| Compound | Symmetry | Method | Volume [Å³/atom] |
|---|---|---|---|
| Rh$_{3}$Pd | P4/mmm, No. 123 | r2SCAN | 14.0 |
| YZr$_{4}$N$_{5}$ | I4/m, No. 87 | r2SCAN | 12.5 |